Calculated properties

monoclinic (P21/c) ZrO2 with Dy on 6.25% of the cation sites and compensating vacancies on 1.56% of the O sites, stress-free, one quasi-random Zr30Dy2O63 cell
functional: HSE06 on r2SCAN+rVV10 geometries
remark: not checked against measurements; 4f levels left out
theoretical bandgap energy (counting any defect levels): 5.14 eV

HBr adsorbed on amorphous Si3N4 with 4.3 NH2 and 4.3 NH per nm², coverage 0.86 per nm², reacted: split into Br (unbound) and H (on N), 1 Br-H bond opened
functional: ωB97M-V//r2SCAN+rVV10
remark: not checked against measurements; one small patch, and a learned potential made the glass; the surface is metastable, as it has a lower form; other products may be lower
reaction energy for chemisorption from the gas, with reaction at the surface (negative = exothermic): -1.48 eV

interstitial H near the Si(110)/SiO$_2$ interface, interface 2, 7.5 Å deep in Si, 2 bonded Si neighbours when charged +1, 1 when charged -1
functional: HSE06
remark: one site in one model; this method missed its lab check
isotropic part of the 29Si hyperfine tensor at the atom with the largest spin, charge state 0: -118.1 MHz

decomposition of adsorbed CH$_3$C(C)(CH$_3$)NH$_2$ to adsorbed CH$_3$C(C)CH$_3$ and adsorbed NH$_2$ on the Ir(111) surface
functional: harmonic transition-state theory on optB88-vdW//rev-vdW-DF2
remark: the same calculation in rev-vdW-DF2 missed its lab check on barriers
base-10 logarithm of the forward reaction rate constant in s⁻¹ at 200 °C: 6.3
base-10 logarithm of the forward reaction rate constant in s⁻¹ at 300 °C: 7.8
base-10 logarithm of the forward reaction rate constant in s⁻¹ at 400 °C: 8.9
lg(k$_{rev}$/s⁻¹) at 300 °C, site-normalised, unit coverages: 5.0

an isolated pair of neutral Xe and Pb atoms, lowest electronic state found, head-on collision, by centre-of-mass energy
functional: scalar-relativistic r2SCAN
remark: not checked against measurements; lacks spin-orbit coupling, which matters here
distance of closest approach r$_0$ at E = 1 eV: 2.587 Å
distance of closest approach r$_0$ at E = 3 eV: 2.330 Å
distance of closest approach r$_0$ at E = 10 eV: 2.000 Å
distance of closest approach r$_0$ at E = 30 eV: 1.680 Å
distance of closest approach r$_0$ at E = 100 eV: 1.339 Å

gas-phase reaction [In(OMe)]2 → 2 In(OMe)
functional: a collision-limit estimate on CCSD(T)//PBE0-D3(BJ)
remark: not checked against measurements
log10 of an upper bound on the high-pressure rate constant in s⁻¹ at 200 °C: 0.5
log10 of an upper bound on the high-pressure rate constant in s⁻¹ at 300 °C: 3.5
log10 of an upper bound on the high-pressure rate constant in s⁻¹ at 400 °C: 5.6

AlN:Mg,Si (16.7 and 16.7 cat%, respectively), layered hexagonal structure with the layers fixed flat, 0 GPa, Al$_{32}$Mg$_8$Si$_8$N$_{48}$ quasirandom supercell, single configuration
functional: r2SCAN+rVV10
remark: the same calculation in HSE06 missed its lab check
theoretical bandgap energy (counting any defect levels): 3.43 eV

CH$_3$CH$_2$CHCH$_2$ on Rh(111)
functional: detailed balance with unit sticking on optB88-vdW//rev-vdW-DF2
remark: the same calculation in rev-vdW-DF2 missed its lab check on binding energies
log10 of the desorption rate constant in s⁻¹ at 200 °C: 3.7
log10 of the desorption rate constant in s⁻¹ at 300 °C: 6.1
log10 of the desorption rate constant in s⁻¹ at 400 °C: 7.7

H$_3$PO$_4$-mediated Ge–O bond scission in the SiGe model cluster GeH$_2$(SiH$_3$)-OH in water, 3 additional explicit H₂O, etchant at 1 mol L⁻¹, associative reaction path
functional: r2SCAN-D4/SMD//B3LYP-D4
remark: this method missed its lab check; no saddle was found, so a constrained structure stands in for it
ΔG of TS2 vs. separated reactants (Ge–O cleavage, 25 °C): 15.6 kJ/mol

gas-phase dissociative electron attachment e⁻ + Zr(NH2)2(NMe2) → Zr(NH2)2 + NMe2⁻
functional: CCSD(T)//ωB97X-D3(BJ)
remark: not checked against measurements; a ground state's spin is unsure
thermochemical threshold at 0 K: 3.60 eV

α-cristobalite SiO2(101) with 4.9 Si-H per nm², etch step (*O)3SiH + H2O(g) → (*O)3Si(OH) + H2(g) (H2O replacing H), 1.63 nm² supercell
functional: transition-state theory on HSE06-D3(BJ)//r2SCAN+rVV10 with a ωB97M-V cluster correction
remark: r2SCAN+rVV10 missed its lab check on barriers
log10(r/s⁻¹) for barrier crossing per vacant site from the gas at 1 Torr and 25 °C: -22.5
log10(r/s⁻¹) for barrier crossing per vacant site from the gas at 1 Torr and 250 °C: -11.9
log10(r/s⁻¹) for barrier crossing per vacant site from the gas at 1 Torr and 600 °C: -6.2
log10(k/s⁻¹) for barrier crossing from the adsorbed state at 25 °C: -15.6

aqueous reaction H2O2 + H16OSi10 (SMILES O[SiH]1[SiH]2[SiH2][SiH]3[SiH2][SiH]([SiH2]2)[SiH2][SiH]1[SiH2]3) → H2O + H16O2Si10 (SMILES O[Si]1(O)[SiH]2[SiH2][SiH]3[SiH2][SiH]([SiH2]2)[SiH2][SiH]1[SiH2]3), 1 mol dm⁻³ in pure water, undissociated forms, no explicit solvent
functional: ωB97M-V/SMD//B3LYP-D4
remark: checked against only a few measurements
reaction free energy at 25 °C: -432.5 kJ/mol
electronic energy difference ΔE$_{el}$ (products minus reactants): -449.6 kJ/mol